With HSE06 on r2SCAN+rVV10 geometries, we obtain for layered hexagonal (held flat) Al0.67Sc0.33N with compensating vacancies on 2.08% of the cation sites and compensating vacancies on 2.08% of the N sites (σ = 0, single SQS configuration, Al₃₁Sc₁₆N₄₇) (remark: this method missed its lab check) a calculated energy gap (counting any defect levels) of 2.0 eV.